rev-vdW-DF2 predicts that the band of the Si-O stretch of OH bonded to Hf and Si (one mode per cell) at the reacting site after the step O-Hf(C5H5)(OH)2* + H2O → O-Hf(OH)3* + CpH (earlier: HfCp(NMe2)3 binds at O-H and loses NMe2 as HNMe2, then H2O replaces the grafted group's NMe2 with OH, releasing HNMe2 (twice)) on alpha-cristobalite SiO₂ (101) surface carrying 4.9 × 10¹⁴ single silanols/cm² (simulation cell of 1.6 nm²) (remark: such values missed their lab check in r2SCAN+rVV10; the product may have lower forms) has a harmonic wavenumber of 864 cm-1.